GaCrB$_2$O$_6$ (R$\bar{3}$)
functional: r²SCAN+U
elastic constant (C15): -16.1 GPa